r²SCAN+rVV10 predicts that Ia-3 Ho2O3(110) on F-43m BN(110) has an interface separation energy of 1.87 J/m^2, a closest atomic contact across the interface of 1.48 angstrom and a dipole potential step across the interface of -3.03 eV.
r²SCAN+rVV10 gives fcc Pt(111) grown on hexagonal BeO(11-20) a closest atomic contact across the interface of 2.16 angstrom and a dipole potential step across the interface of 1.19 eV.